When Pb₄HgZnTe₆ [P3m1] is calculated with SevenNet-l3i5 (machine-learned potential) (remark: without LO-TO splitting), the highest optical phonon frequency at Γ is 148 cm-1.